PbS₂O₆F₂ (space group P3̄, No. 147)
functional: optB86b-vdW
volume per atom: 15.0 A^3/atom

BiMgAsTe₄ (space group P2₁/m, No. 11)
functional: r2SCAN+rVV10
volume per atom: 31.6 A^3/atom